DFT results

reaction Ni(PF3)4* → Ni(PF3)3* + PF3* on Ni/Si-terminated NiSi(111) precovered with 2.6 H per nm², lateral cell area: 1.54 nm² by harmonic transition-state theory on optB88-vdW//rev-vdW-DF2 (remark: the same calculation in rev-vdW-DF2 missed its lab check on clean surfaces' barriers; may be too fast, as any rise to the separated fragments isn't counted) -> log10 of the forward rate constant in s⁻¹ (200 °C) 2.1, log10 of the forward rate constant in s⁻¹ (300 °C) 4.1, log10 of the forward rate constant in s⁻¹ (400 °C) 5.6, log10 of the reaction probability per collision from the gas (300 °C, if the layer doesn't block it) -6.9